Calculations on SrTiN2(001) covered by LiBr(100) with r2SCAN+rVV10 with HSE06 band edges yield a valence-band offset (LiBr minus SrTiN2) of -0.810 eV and a conduction-band offset (LiBr minus SrTiN2) of 3.41 eV.
Calculations on Fm-3m KI(100) on P-3m1 SrZn2P2(0001) with r2SCAN+rVV10 with HSE06 band edges yield a valence-band offset (KI minus SrZn2P2) of -1.94 eV and a conduction-band offset (KI minus SrZn2P2) of 1.32 eV.
With r2SCAN+rVV10 with HSE06 band edges, we obtain for P3121 BeF2(10-11) on Pm-3m ScF3(110) a valence-band offset (BeF2 minus ScF3) of -0.174 eV and a conduction-band offset (BeF2 minus ScF3) of 2.10 eV.
With r2SCAN+rVV10 with HSE06 band edges, we obtain for Ca3WO6(001) covered by HgF2(110), fit 2 a valence-band offset (HgF2 minus Ca3WO6) of -0.752 eV and a conduction-band offset (HgF2 minus Ca3WO6) of -2.89 eV.